Simulation summary

With LDA on r2SCAN+rVV10 geometries, we obtain for Fe in place of Ga at the 180° domain wall on (10-10) in wurtzite GaN (the zigzag inversion boundary IDB*, charge 0, one defect per 99 Å² of wall) (remark: not checked against measurements) a trapping energy of the defect at the domain wall, positive if attractive of 0.085 eV and an absolute difference in defect energy between the two domains of 0.000 eV.
Calculations on a single copper adatom on Ru(0001) whose surface layer is a quarter Al with RPBE (remark: not checked against measurements; the added element's arrangement is assumed) yield a minimum activation energy for surface diffusion by hopping of 0.251 eV.
With ωB97M-V/SMD//B3LYP-D4 with no outer waters, we obtain for the aqueous conversion of [Pb(C5H7O2)(H2O)3]⁺ (roughly square pyramidal, singlet, ligand bound by 2 carbonyl O) to [Pb(C5H7O2)]⁺ (bent, singlet, ligand bound by 2 carbonyl O) (balanced by liquid water; ligand, in any protonation state: acetylacetonate) (remark: not checked against measurements) a standard Gibbs energy change at 25 °C of 6.5 kJ mol⁻¹.
Calculations on an O atom (bonded to 3 In and 1 Zn; 3.83 Å from the defect) at interstitial H (charge -1; as H on metal; nearest metals Zn at 1.6 Å, In at 2.1 Å, In at 2.9 Å, In at 3.0 Å and In at 3.1 Å) in In-Ga-Zn oxide (amorphous, 4:2:3 metal atomic ratio) with HSE06 on r2SCAN geometries (remark: such values missed their lab check; a learned potential made the glass; usually not the lowest form at this charge) yield a nuclear quadrupole coupling constant C_Q of ¹⁷O of 2.82 MHz.
Calculations on a free-standing (111) film of 10 cation layers cut from polar orthorhombic (Pca21) ZrO2 (polar axis c, bare) with r2SCAN+rVV10 (remark: not checked against measurements) yield a bond length averaged over cation layer 7 counting inward from the face toward which the polarization points of 2.138 angstrom, a bond length averaged over cation layer 8 counting inward from the face toward which the polarization points of 2.137 angstrom, a bond length averaged over cation layer 9 counting inward from the face toward which the polarization points of 2.140 angstrom and a bond length averaged over cation layer 10 counting inward from the face toward which the polarization points of 2.123 angstrom.
Calculations on vacancy-trapped sulfur in palladium [Fm-3m, #225] (S adjacent to 8 Pd) with r2SCAN+rVV10 on rescaled r2SCAN geometries (remark: not checked against measurements; run without spin, though r2SCAN would give the crystal moments) yield an interstitial S–vacancy binding energy without zero-point correction (positive = attractive) of 1.50 eV and a zero-point-corrected vacancy binding energy E_bind of interstitial S (ZPE from r2SCAN, positive when binding is favorable) of 1.54 eV.
Calculations on the etch step (*Si)3SiH + F2(g) → (*Si)3SiF + HF(g) (F2 replacing H) on Si(111), with one H on each top Si atom (1.15 nm² cell) with RPBE//r2SCAN+rVV10 (remark: r2SCAN+rVV10 missed its lab check on barriers; a lower path may exist; no saddle was found) yield an E_a,overall (largest rise from any state to a later one, incl. desorption) of 0.00 eV.
Calculations on splitting of chemisorbed Al(C2H5)F2 into adsorbed Al(C2H5)F and a fluorine adatom on Al-terminated Al3Ti(110) with harmonic transition-state theory on RPBE//rev-vdW-DF2 yield a decadic logarithm of the forward rate coefficient in s⁻¹ at 200 °C of 7.8, a decadic logarithm of the forward rate coefficient in s⁻¹ at 300 °C of 8.7, a decadic logarithm of the forward rate coefficient in s⁻¹ at 400 °C of 9.4, a log10 of the site-normalized backward rate constant in s⁻¹ at unit coverages, 300 °C of 11.8 and a common logarithm of the reaction probability per molecule striking the surface from the gas at 300 °C of -0.2.
Calculations on anion fragmentation (MgCl(NCO)⁻ → MgCl + NCO⁻, gas phase) with ωB97M-V//ωB97X-D3(BJ) (remark: not checked against measurements) yield a dissociation energy at 0 K of 2.31 eV.
Calculations on the gas-phase reaction Al(tBu)3 → AlH(tBu)2 + Me2C=CH2 with r2SCAN-D4//PBE0-D3(BJ) (remark: not checked against measurements) yield a 298 K reaction enthalpy of 79.9 kJ mol⁻¹.
Calculations on the reaction Hf* + 4 F* + 2 CH3CN(g) → Hf vacancy + HfF4(CH3CN)2(g) at a top Hf atom (originally bonded to already come out onto the surface, 6.3 Å from its site, and has 6 F) on fluorinated m-HfO2(-111), F areal density 18.3 × 10¹⁴ cm⁻² (on a reconstructed surface, cell area 1.31 nm²) with HSE06-D3(BJ)//r2SCAN+rVV10 (remark: not checked against measurements; the surface has many rebuilt forms, and lower ones may exist; the surface is metastable, as it has a lower form) yield an overall reaction energy per removed atom of 1.39 eV.
With transition-state theory on r2SCAN+rVV10, we obtain for an isolated Al adatom on Al(111) with 0.25 ML of Zn substituted into the surface layer (remark: not checked against measurements; a lower route may have been missed; the added element's arrangement is assumed; the prefactor is assumed, and may be tenfold off) an exchange rate per path with a surface atom at 25 °C of 2.5e+06 s⁻¹, an exchange rate per path with a surface atom at 100 °C of 4.3e+07 s⁻¹, an exchange rate per path with a surface atom at 250 °C of 1.1e+09 s⁻¹ and an exchange rate per path with a surface atom at 400 °C of 6.8e+09 s⁻¹.
With HSE06 ΔSCF on HSE06+D3(BJ) geometries, we obtain for a Hf atom (bonded to 6 O at 1.99 to 2.27 Å; 2.6 Å from the defect's centre; 5.1 Å into the amorphous HfO2 from the interface) at interstitial H (charge +1; 5.9 Å into the amorphous HfO2 from the interface) in a stack of amorphous HfO2 on monolayer MoS2 (remark: atoms' shifts narrowly missed their lab check; one small model of the interface; the frozen core made Hf's shifts 21% too large in test molecules) a Hf 4f core-level shift with respect to the mean binding energy in the interior of a-HfO2 without the defect of 0.25 eV.
With DFT-LDA, we obtain for rocksalt MgO (epitaxial (111) film, +2% in-plane biaxial strain, R-3m symmetry, axes a_pc ≤ b_pc ≤ c_pc) (remark: the same calculation in r2SCAN+rVV10 missed its lab check; r2SCAN+rVV10 missed a lab check of how strain shifts anatase's soft mode) a frequency of the a-polarised soft phonon of 381 cm-1, a soft-mode frequency along the b axis of 381 cm-1, a soft-mode frequency (E ∥ c) of 381 cm-1, a soft-mode dielectric strength normalised to the sum over all polar phonons (E ∥ a) of 0.33, a relative weight of the soft mode in the phonon part of the permittivity (E ∥ b) of 0.33 and a soft-mode fraction of the ionic dielectric constant along c of 0.33.
With transition-state theory on optB88-vdW//r2SCAN+rVV10, we obtain for the reaction O-H* + HfCp2Cl2 → O-Hf(C5H5)2Cl* + HCl (HfCp2Cl2 = dichlorobis(cyclopentadienyl)hafnium) at a full inhibitor layer of (dimethylamino)trimethylsilane (bound by SiMe3(NMe2) + H* → SiC3H9* + C2H7N; 2.8 per nm²) on amorphous SiO2 surface with an OH density of 4.1 nm⁻² (lateral cell area 1.45 nm², under 10 Pa of gas) (remark: not checked against measurements; a higher saddle may lie on the way; one patch of a glass that a learned potential made; the slab has a lower form; with estimated vibrations) a log10 of the first-order rate constant for reaction of the adsorbed species, in s⁻¹, at 250 °C of -19.4.
Calculations on Zr3Al [Pm-3m, #221] (orientation-averaged, single crystal, diffuse surface scattering (p = 0)) with r2SCAN+SOC + a Boltzmann size-effect model (remark: not checked against measurements; its bulk resistivity comes from a calculation that missed its lab check) yield a thin-film resistivity at 295 K and 5 nm thickness of 50.0 micro-ohm cm, a thin-film resistivity at 295 K and 10 nm thickness of 42.7 micro-ohm cm, a thin-film resistivity at 295 K and 20 nm thickness of 39.2 micro-ohm cm and a thin-film resistivity at 295 K and 50 nm thickness of 37.3 micro-ohm cm.
With transition-state theory with Eckart tunneling on CCSD(T)//ωB97X-D3(BJ), we obtain for the vapor-phase abstraction reaction of SiH(CH3)3 with oxygen atoms producing Si(CH3)3 and OH (remark: this method's rates of abstraction were about tenfold off measurements; a lower saddle may exist) a log10 of the high-pressure-limit rate constant (cm³ molecule⁻¹ s⁻¹) at 100 °C of -12.7, a log10 of the high-pressure-limit rate constant (cm³ molecule⁻¹ s⁻¹) at 200 °C of -12.4, a log10 of the high-pressure-limit rate constant (cm³ molecule⁻¹ s⁻¹) at 300 °C of -12.2 and a log10 of the high-pressure-limit rate constant (cm³ molecule⁻¹ s⁻¹) at 400 °C of -12.0.
With LDA on r2SCAN+rVV10 geometries, we obtain for a hexagonal wurtzite Ga0.67Sc0.33N(0001) slab between the Ti-terminated (111) surfaces of two TiN electrodes shorted together (8 cation planes across the film, ordered cation sublattice with zigzag chains of the minority species, film's in-plane lattice imposed on NaCl-type TiN, no domain walls) (remark: not checked against measurements; an interface reacted) a normal component of the electric field within the film (negative if directed against the polarisation) of -3.8 MV/cm.
Calculations on an O atom (bonded to 2 In and 1 Ga; 3.37 Å from the defect) at interstitial H (charge +1; as a hydroxyl; nearest metals Ga at 2.3 Å, Ga at 2.3 Å, Ga at 2.5 Å, Ga at 2.9 Å and In at 3.2 Å) in amorphous oxide of In and Ga in the atomic ratio 1:1 with r2SCAN meta-GGA (remark: such values missed their lab check; a learned potential made the glass; the sign means little, as η is near 1) yield a nuclear quadrupole coupling constant C_Q of ¹⁷O of 4.94 MHz and an EFG asymmetry parameter η of 0.93.
Calculations on K2SrIn7 [Cmcm, #63] (r²SCAN geometry, a < b < c setting) with HSE06 + Boltzmann transport with a constant mean free path (remark: the same calculation in r2SCAN missed its lab check) yield an initial slope dρ_H/dB of the ordinary Hall resistivity for B ∥ a at 295 K (negative if electron-like) of -7.35 ×10⁻¹⁰ m³/C, an ordinary Hall effect (OHE) coefficient in a weak b-axis magnetic field at 295 K (negative for electrons) of 12.6 ×10⁻¹⁰ m³/C, a low-field ordinary R_H (295 K, H ∥ c) of 13.3 ×10⁻¹⁰ m³/C and a directional mean of the ordinary Hall coefficient for ω_cτ ≪ 1 at 295 K (R_H < 0 for electrons) of 6.20 ×10⁻¹⁰ m³/C.
Calculations on interstitial O in amorphous In-Zn oxide (In:Zn = 2:1) (at a site where it rests at charge 0 as a peroxide ion, with O bonded to In at 2.22 Å, In at 2.25 Å, and O bonded to In at 2.22 Å, In at 2.31 Å, Zn at 2.40 Å, Fermi level at the conduction band minimum, against ½O2) with HSE06 hybrid DFT (remark: a learned potential made the glass; not checked against measurements, and a related check on crystals missed; one site in one model) yield an energy required to form the defect in charge state 0 of 0.74 eV and an energy required to form the defect in charge state -2 of -0.41 eV.
Calculations on the oxygen-hydrogen pair (O_i–H_i) in beta-silicon nitride [P6_3/m, #176] (charge +1, atom: N with 1 O at 1.49 Å and 3 Si at 1.88 to 1.89 Å, 1.5 Å from the defect) with r2SCAN meta-GGA yield a ground-state Bader charge of N of -1.45 e and a Bader charge difference Δq of N (defective minus pristine crystal) of 0.86 e.
Calculations on an O atom (bonded to 3 In; 3.43 Å from the defect) at an O vacancy holding two H (charge 0; as two H on metals; the missing O was bonded to 2 In and 2 Zn; nearest metals Zn at 2.0 Å, In at 2.1 Å, In at 2.2 Å, Zn at 2.5 Å and Zn at 3.4 Å) in In-Ga-Zn oxide (amorphous, 2:1:1 metal atomic ratio) with r2SCAN meta-GGA (remark: not checked against measurements; a learned potential made the glass; with the core hole its sign may differ) yield an O 1s binding energy shift in the initial-state approximation, relative to the O mean in the pristine film of -0.18 eV and an initial-state O 1s core-level shift (CLS) from the same atom's binding energy in the pristine structure of 0.26 eV.
With HSE06 hybrid DFT, we obtain for free-standing Janus MoSSe ML (2H) containing P at one S site (remark: not checked against measurements) a formation energy when neutral (from black P and α-S) of 1.93 eV.